Simulation summary

ZnCuLuAs₂ (112̄0) surface [P3m1], 6.0 Å thick film
functional: SevenNet-0 (machine-learned potential)
specific surface energy: 0.82 J m⁻²

Fe₃B (010) surface [Pnma], 13.0 Å thick film
functional: MACE-MPA-0 (machine-learned potential)
specific surface energy: 3.09 J m⁻²

YCaS₂ (110) surface [P4/mmm], 11.0 Å thick film
functional: r²SCAN+rVV10
remark: doubtful: it includes the strain energy of another functional's geometry
specific surface energy: 0.77 J m⁻²

Y3Ni2Si2 [Immm], (010) surface, 6.1 Å film
functional: MACE-MPA-0 (machine-learned potential)
specific surface energy: 1.44 J m⁻²

CoNiSi [Pnma], (001) surface, 3.5 Å film
functional: PBEsol+SOC
specific surface energy: 2.47 J m⁻²

Fe2HfF8 [I-42m], (110) surface, 7.0 Å film
functional: r²SCAN+rVV10
specific surface energy: 0.87 J m⁻²

Pt₃Ir (100) surface [P4/nmm], 8.2 Å thick film
functional: HSEsol
remark: doubtful: it includes the strain energy of another functional's geometry
specific surface energy: 2.67 J m⁻²

NiTaHf₂ (110) surface [P4/mmm], 6.6 Å thick film
functional: r²SCAN
specific surface energy: 2.00 J m⁻²

InPd₂Zr (110) surface [P4/mmm], 7.2 Å thick film
functional: LDA
remark: doubtful: it includes the strain energy of another functional's geometry
specific surface energy: 1.41 J m⁻²

Sn₂InMg₇ (100) surface [I4/mmm], 4.8 Å thick film
functional: PET-OMat-S (machine-learned potential)
specific surface energy: 0.52 J m⁻²

Ti2Mo5 [R-3m], (0001) surface, 19.1 Å film
functional: HSE
remark: doubtful: it includes the strain energy of another functional's geometry
specific surface energy: 3.46 J m⁻²

Ni₂Pt₃Co (100) surface [C2/m], 12.9 Å thick film
functional: rev-vdW-DF2
remark: doubtful: it includes the strain energy of another functional's geometry
specific surface energy: 1.94 J m⁻²

TiBaO₃ (001) surface [C2/m], 6.0 Å thick film
functional: HSE
specific surface energy: 0.76 J m⁻²

Sn₂Au₃Sb (001) surface [C2/c], 9.5 Å thick film
functional: GGA-PBEsol
specific surface energy: 0.71 J m⁻²

wurtzite CdO (112̄0) surface, 5.4 Å thick film
functional: GGA-PBEsol
specific surface energy: 0.87 J m⁻²
experiment: CdO (Fm-3m): mean surface energy 0.5 J/m² (rough surface enthalpy from heat of dissolution of powder, heat of solution calorimetry)

OsMgO₄ (010) surface [Cmmm], 16.2 Å thick film
functional: SevenNet-0+D3(BJ) (machine-learned potential)
specific surface energy: 0.71 J m⁻²

AlCuFe (100) surface [P4/nmm], 4.4 Å thick film
functional: PET-OMat-S (machine-learned potential)
specific surface energy: 1.98 J m⁻²

BaRhIn2 [Cmcm], (001) surface, 8.0 Å film
functional: PET-OMAD-S (machine-learned potential)
specific surface energy: 0.83 J m⁻²

BaAl2Ge2 [I4/mmm], (100) surface, 6.4 Å film
functional: GGA-PBEsol
specific surface energy: 0.83 J m⁻²

ZnTe (112̄0) surface [P6₄22], 5.0 Å thick film
functional: r²SCAN
specific surface energy: 0.38 J m⁻²
experiment: ZnTe (F-43m): surface energy 0.56 J/m² ((110) face, fracture energy, fracture experiments)

SnAg₃ (100) surface [Imm2], 9.4 Å thick film
functional: LDA
remark: doubtful: it includes the strain energy of another functional's geometry
specific surface energy: 1.05 J m⁻²

InZnRhZr (110) surface [F4̄3m], 9.1 Å thick film
functional: HSE
remark: doubtful: it includes the strain energy of another functional's geometry
specific surface energy: 1.52 J m⁻²

Al5As2Sb3 [Cm], (010) surface, 8.4 Å film
functional: HSE12s
remark: doubtful: it includes the strain energy of another functional's geometry
specific surface energy: 0.67 J m⁻²

Rh₈Nb (001) surface [I4/mmm], 3.8 Å thick film
functional: r²SCAN+rVV10
specific surface energy: 3.01 J m⁻²

K3NbSe2Te2 [Fmm2], (110) surface, 8.1 Å film
functional: PET-OMat-S (machine-learned potential)
specific surface energy: 0.14 J m⁻²

TiTa₂SiC₄ (112̄0) surface [P3m1], 4.9 Å thick film
functional: GGA-PBEsol
specific surface energy: 2.11 J m⁻²

ZnPtSr (010) surface [Pnma], 8.9 Å thick film
functional: HSE03+SOC
remark: doubtful: it includes the strain energy of another functional's geometry
specific surface energy: 0.86 J m⁻²

YNi2Sb2 [P4/nmm], (100) surface, 4.4 Å film
functional: HSE
remark: doubtful: it includes the strain energy of another functional's geometry
specific surface energy: 0.73 J m⁻²

Mo₂WTa₃ (101) surface [P4/mmm], 9.1 Å thick film
functional: HSE
remark: doubtful: it includes the strain energy of another functional's geometry
specific surface energy: 3.41 J m⁻²

AlPt₂Mg (110) surface [P4/mmm], 10.2 Å thick film
functional: HSE
remark: doubtful: it includes the strain energy of another functional's geometry
specific surface energy: 1.56 J m⁻²

La₄CaTe₅ (001) surface [I4/mmm], 16.0 Å thick film
functional: GGA-PBEsol
specific surface energy: 0.46 J m⁻²

CoIr₂Ru₂ (112̄0) surface [R3m], 5.3 Å thick film
functional: r²SCAN
remark: doubtful
specific surface energy: 2.92 J m⁻²